| crystal | space group | system | functional | min. optical phonon freq. at Γ (imag. as negative) [cm-1] |
|---|---|---|---|---|
| Hf4TiC5 | Immm | - | MACE-MPA-0 (machine-learned potential) | 120.0 |
| Al1 O3 Sc1 | No. 221 | - | DFT (LDA) | -265.8 |
| Al1 Cu2 In1 S4 | No. 164 | - | DFT-PBE | 17.77 |
| AlB2-type HfB2 | - | -0.8% uniaxial strain along [0001] | DFT-PBEsol | 457.7 |
| NaCl-type LuBi | - | +1.6% uniaxial strain along [111] | MACE-MPA-0 (machine-learned potential) | 110.1 |
| Cd2 Se1 Sn2 Te3 | No. 123 | - | MACE-MPA-0 (machine-learned potential) | -52.56 |
| N1 V4 | No. 221 | - | PET-MAD-S 1.6 (machine-learned potential) | 176.7 |
| C2 Ta2 Ti1 | No. 166 | - | PET-OMat-S (machine-learned potential) | 92.46 |